Computed values

Formula; Symmetry; Case; Functional; Remark; Result
polar orthorhombic (Pca21) Hf0.5Zr0.5O2 with La on 6.25% of the cation sites and compensating vacancies on 1.56% of the O sites; -; (001) film at +2% biaxial strain, one quasi-random Hf15Zr15La2O63 cell, single domain, axis 1 the long one and 3 along the polarization as counted from fluorite; r2SCAN+rVV10; not checked against measurements; piezoelectric constant d33,f of a clamped film (along its normal) -6.57 pm/V
bare W(110) slab; -; "reaction SiH2(NEt2)2 → SiH(NEt2)2* + H* (SiH2(NEt2)2 = bis(diethylamino)silane) at a full inhibitor layer of (dimethylamino)trimethylsilane (bound by SiMe3(NMe2) → SiC5H14N* + ½ H2; 2.0 per nm²), less one molecule per cell,, slab cell with a surface area of 1.48 nm²"; r2SCAN+rVV10; -; "reacting Si-H distance at the transition state 2.01 Å; reacting H-W distance at the transition state 1.80 Å"
gaseous PbF2; -; name: lead difluoride; ωB97M-V//ωB97X-D3(BJ); -; "F 2p share of the orbital emptied by vertical ionization 60 %; Pb 6s share of the orbital emptied by vertical ionization 27 %; Pb 6p share of the orbital emptied by vertical ionization 10 %; root-mean-square radius of the orbital emptied by vertical ionization 1.9 Å"
CO₂/RuAl(100) (Al-terminated); -; -; r2SCAN+rVV10//rev-vdW-DF2; the same calculation in rev-vdW-DF2 missed its lab check; "adsorption energy (negative if bound) -1.78 eV; formation energy (against H2O(g), CH4(g) and H2(g)) 0.54 eV"
orthorhombic NiTiSi; Pnma; r2SCAN-relaxed structure, b < a < c; HSE; -; "ballistic conductance per area (across the (001) plane) 0.0428 ×10¹⁵ S/m²; ballistic conductance per area (across the (100) plane) 0.0432 ×10¹⁵ S/m²; ballistic conductance per area (across the (010) plane) 0.0677 ×10¹⁵ S/m²; ballistic conductance per area (across the (110) plane) 0.0634 ×10¹⁵ S/m²; ballistic conductance per area (across the (101) plane) 0.0417 ×10¹⁵ S/m²; ballistic conductance per area (across the (011) plane) 0.0631 ×10¹⁵ S/m²"
an interstitial H2 molecule in amorphous InGaZnO4; -; -; HSE; "a learned potential made the glass; not checked against measurements"; "standard deviation over sites beside voids of the lowest single-hop barrier (charge 0, from H2 to one H on metal and a hydroxyl) 0.14 eV; standard deviation over sites beside voids of the lowest single-hop barrier (charge 0, H2 moves to another place) 0.53 eV"
tetragonal Sn₂Ni₂La; I4/mmm; after r2SCAN structural relaxation; r2SCAN+SOC; -; "ballistic conductance per area (across the (001) plane) 0.633 ×10¹⁵ S/m²; ballistic conductance per area (across the (100) plane) 0.558 ×10¹⁵ S/m²; ballistic conductance per area (across the (110) plane) 0.552 ×10¹⁵ S/m²; ballistic conductance per area (across the (101) plane) 0.601 ×10¹⁵ S/m²; ballistic conductance per area (across the (111) plane) 0.575 ×10¹⁵ S/m²"
the gas-phase dissociative electron attachment e⁻ + ZrCl3(NCO) → ZrCl2(NCO) + Cl⁻; -; -; B2GP-PLYP-D3(BJ)//ωB97X-D3(BJ); not checked against measurements; thermochemical threshold energy at 0 K 1.48 eV
W monovacancy in a freestanding 2H-phase WS₂ monolayer; -; -; r2SCAN+rVV10; such values missed their lab check; "transition level above valence band (+1/0) -0.17 eV; transition level below conduction band (+1/0) 2.14 eV; transition level relative to the vacuum level (+1/0) -6.12 eV; transition level above valence band (0/-1) 1.12 eV; transition level below conduction band (0/-1) 0.85 eV; transition level relative to the vacuum level (0/-1) -4.83 eV"
α-quartz SiO2; P3221; Ir on Si's site, charge 0, spin 3/2, about C1 symmetry, nucleus: Ir with 4 O at 1.84 to 1.86 Å, part of the defect and with the most spin; PBEsol on HSE06 geometries; -; net spin on the atom (in its Voronoi cell) 1.729 electrons
amorphous In-Ga-Zn oxide (In:Ga:Zn = 3:1:1); -; O atom (bonded to 2 In and 2 Ga at 1.84 to 2.51 Å), defect-free, quenched sample 4; r²SCAN; "such values missed their lab check; a learned potential made the glass"; "quadrupole coupling C_Q of ¹⁷O 3.13 MHz; field-gradient asymmetry η 0.85"
Ge-doped m-Hf₀.₅Zr₀.₅O₂ (space group P21/c), 3.12 cat.% Ge, with uncompensated O vacancies at 3.12% of O sites; -; cell and ions relaxed to zero stress, single Zr₁₆Hf₁₅GeO₆₂ SQS cell; r2SCAN+rVV10; -; "effective coordination number of Ge 1.0; mean bond length of Ge 1.907 Å; effective coordination number of Hf 6.6; mean bond length of Hf 2.122 Å; effective coordination number of Zr 6.5; mean bond length of Zr 2.135 Å"
the gas-phase reaction Si(OCH3)3(CH2CH2CH3) + HOSiH2OSiH2OH → Si(OCH3)2(CH2CH2CH3)(OSiH2OSiH2OH) + CH3OH; -; "second reactant: a molecular model of a pair of neighbouring silanols; surface modeled: silica"; ωB97X-D3(BJ); -; "Si-O distance (new bond in the first product) 1.62 Å; Si-O Mayer bond order (new bond in the first product) 1.17; Hirshfeld charge on the Si at the reaction site in the first product 0.53 e; H-O distance (new bond in the second product) 0.96 Å; H-O Mayer bond order (new bond in the second product) 0.98"
gas-phase reaction BiH3 → BiH + H2; -; -; PBE0-D3(BJ); -; "magnitude of the transition state's imaginary frequency 1036 cm-1; Bi-H distance in the transition state (breaking bond) 1.897 Å; H-H distance in the transition state (forming bond) 1.054 Å"
amorphous In-Ga-Zn oxide (In:Ga:Zn = 2:1:3); -; "O atom (bonded to 2 In and 2 Zn; 3.05 Å from the defect) at an O vacancy (charge 0; the missing O was bonded to 1 In, 1 Ga and 2 Zn; nearest metals Ga at 1.7 Å, In at 1.9 Å, Zn at 2.0 Å, Zn at 2.6 Å and Ga at 2.8 Å)"; r²SCAN; "not checked against measurements; a learned potential made the glass; it may ionize in a larger cell; with the core hole its sign may differ"; "initial-state O 1s binding-energy shift (relative to its element's mean in the defect-free film) -0.59 eV; initial-state O 1s binding-energy shift (relative to the same atom without the defect) -0.14 eV"
3C-SiC; F-43m; missing Si atom adjacent to a missing C atom, 3C polytype, charge -1, spin 1/2, about Cs symmetry, nucleus: Si with 4 C at 1.83 to 1.91 Å, 1.83 Å from the atom with the most spin; HSE; -; "net spin on the atom (in its Voronoi cell) 0.006 electrons; net s spin on the atom (in its PAW sphere) -0.003 electrons; net p spin on the atom (in its PAW sphere) -0.008 electrons; net d spin on the atom (in its PAW sphere) 0.010 electrons"